mBEEF predicts that InAg4Sc5 in P4/mmm has a ΔEf of -0.44 eV per atom.